{"compound": "tetragonal O4 Si1 Sn1", "space_group": "P-421m", "method": "DFT-PBE", "electron band mass [m₀]": 0.26}
{"compound": "monoclinic Al7 As4 Ga1 Sb4", "space_group": "Cm", "system": "(100) biaxial strain, ε = -1.5%", "method": "DFT-PBEsol", "electron band mass [m₀]": 0.14}
{"compound": "hexagonal Mo1 Te4 W1", "space_group": "P-6m2", "method": "DFT-PBE", "electron band mass [m₀]": 0.47}
{"compound": "orthorhombic Al1 In1 N4 Sc2", "space_group": "Cmmm", "system": "ε_[100] = +2%, uniaxial", "method": "DFT-PBE", "electron band mass [m₀]": 0.24}
{"compound": "Bi1 Ga2 Sb1 Te6", "system": "two-dimensional (2D) nanosheet, biaxial strain ε∥ = +6%", "method": "DFT-PBE", "electron band mass [m₀]": 0.19}
{"compound": "cubic LaAlO3", "space_group": "Pm-3m", "system": "+1% biaxial strain in the (001) plane, other dimensions held", "method": "LAK", "electron band mass [m₀]": 0.56}
{"compound": "Sr3Zr2TiO9", "space_group": "Cmmm", "method": "r²SCAN+SOC", "electron band mass [m₀]": 0.73}
{"compound": "LiAlO2", "space_group": "P41212", "method": "DFT-PBEsol", "electron band mass [m₀]": 0.47}
{"compound": "CaCuV4O12", "space_group": "P-1", "system": "+1.5% biaxial strain in the (001) plane", "method": "DFT-PBE", "remark": "doubtful", "electron band mass [m₀]": 9.11}
{"compound": "cubic Na3 S4 Sb1", "space_group": "I-43m", "system": "at a pressure of 1 GPa", "method": "DFT (r2SCAN)", "electron band mass [m₀]": 0.86}
{"compound": "orthorhombic Hf1 O9 Sr3 Ti2", "space_group": "Cmmm", "system": "(001) biaxial strain, ε = +2%", "method": "DFT-PBEsol", "remark": "doubtful: the result may have an error that comes from the set-up or the analysis", "electron band mass [m₀]": 0.61}
{"compound": "tetragonal Li4 O10 Si2 Ti1 Zr1", "space_group": "P4mm", "system": "(001) biaxial strain, ε = +1.2%", "method": "PW91+U", "electron band mass [m₀]": 2.01}
{"compound": "tetragonal Hf1 S8 Zr3", "space_group": "P-4m2", "method": "DFT-PBE", "electron band mass [m₀]": 0.17}
{"compound": "monoclinic Cs4 Pb1 Se6 Sn1", "space_group": "Cm", "method": "DFT-PBE", "electron band mass [m₀]": 0.66}
{"compound": "orthorhombic Cl1 Nd1 O1", "space_group": "Cmme", "system": "in the unit cell of NdOBr", "method": "DFT-PBEsol", "remark": "doubtful: the gap is so narrow that the bands may be inverted", "electron band mass [m₀]": 6.07}
{"compound": "Cr1 Ge1 Te3", "system": "two-dimensional (2D) nanosheet, biaxial strain ε∥ = +1.2%", "method": "DFT-PBE", "electron band mass [m₀]": 0.63}
{"compound": "Li3AlH6", "space_group": "R-3", "system": "+3% uniaxial strain along [0001], other dimensions held", "method": "MS2", "electron band mass [m₀]": 0.65}
{"compound": "tetragonal Ca1 O6 Pb2 Sr1", "space_group": "I-42m", "system": "in the unit cell of SrCaSn2O6", "method": "optB88-vdW", "electron band mass [m₀]": 0.22}
{"compound": "monoclinic O9 Pb3 Sn1 Ti2", "space_group": "Cm", "system": "[001]–[010] shear strain: +3%", "method": "DFT (r2SCAN)", "electron band mass [m₀]": 1.49}
{"compound": "tetragonal F8 Ge1 Sn1 Sr2", "space_group": "P4mm", "method": "rVV10", "electron band mass [m₀]": 0.72}
{"compound": "monoclinic Mo4 S3 Se5", "space_group": "Pm", "system": "ε_[100] = -0.5%, uniaxial", "method": "GFN1-xTB (tight binding)", "remark": "doubtful: it relaxed to a cell whose proportions differ from the given one's by over 8%", "electron band mass [m₀]": 0.90}
{"compound": "Sn3GeSi2N8", "space_group": "Pm", "method": "DFT-PBE", "electron band mass [m₀]": 0.23}
{"compound": "monoclinic Al2 Ga3 In1 N6", "space_group": "Cm", "method": "revTPSS", "electron band mass [m₀]": 0.18}
{"compound": "rhombohedral Al2 S3", "space_group": "R3", "method": "DFT-PBEsol", "remark": "doubtful", "electron band mass [m₀]": 0.45}
{"compound": "rhombohedral Br2 I2 Sn1 Sr1", "space_group": "R3m", "method": "rev-vdW-DF2", "electron band mass [m₀]": 0.40}
{"compound": "BiNbC2", "space_group": "R3m", "method": "r²SCAN+rVV10", "electron band mass [m₀]": 0.41}
{"compound": "cubic O4 Si1 Ti1", "space_group": "F-43m", "method": "DFT-PBEsol", "remark": "doubtful", "electron band mass [m₀]": 3.89}
{"compound": "Hf4S7Se", "space_group": "R3m", "method": "AM05", "electron band mass [m₀]": 0.29}
{"compound": "monoclinic Ge3 N8 Si2 Zr1", "space_group": "C2", "method": "DFT-PBEsol", "electron band mass [m₀]": 0.35}
{"compound": "monoclinic Hf1 N4 Sn2", "space_group": "Pm", "method": "DFT-PBE", "electron band mass [m₀]": 0.22}
{"compound": "monoclinic Br2 Cl1 Ge3 I6 Rb3", "space_group": "Cm", "system": "(001) biaxial strain, ε = +0.75%", "method": "DFT-PBEsol", "electron band mass [m₀]": 0.11}
{"compound": "tetragonal O5 Sb1 Ta1", "space_group": "I4mm", "method": "DFT-PBEsol", "electron band mass [m₀]": 0.98}